Computed values

Compound; System; Theory; Remark; Pd 3d5/2 BE (vs. EF, one-point calibration to experiment) [eV]; Pd 3d5/2 CLS relative to the substrate component [eV]; Initial-state term of ΔEB(Pd 3d5/2) relative to the substrate line [eV]; Pd 3d5/2 final-state shift vs. the substrate line [eV]
bare Pd(111); "surface Pd atom (bonded to 9 Pd, and to C of the adsorbate; 0.1 Å above the adsorbate-free surface's top heavy atom; one of 2 alike) beside intact adsorbed aniline, coverage 0.95 per nm²"; r2SCAN ΔSCF on r2SCAN+rVV10 geometries; its lab check passed, but had no case like this; 335.48; 0.40; -0.02; 0.42